Calculated properties

Within rev-vdW-DF2, NH2NH* → NH2* + NH* on Ru(0001) is found to have a N–N separation in the transition state of the bond undergoing scission of 1.97 Å, an abs(ν_imag) at the TS, rigid slab of 453 cm^-1, a net charge on the adsorbate at the saddle point (Bader partitioning) of -0.55 e and a zero-point energy correction to the forward activation energy of -0.13 eV.
Within rev-vdW-DF2, N2* → 2 N* on NH-precovered Rh(111) (4.0 NH/nm²) (slab cell with a surface area of 1.01 nm²) is found to have a N–N separation in the transition state of the bond undergoing scission of 1.68 Å, an abs(ν_imag) at the TS, rigid slab of 616 cm^-1, a net charge on the adsorbate at the saddle point (Bader partitioning) of -1.05 e and a zero-point energy correction to the forward activation energy of -0.09 eV.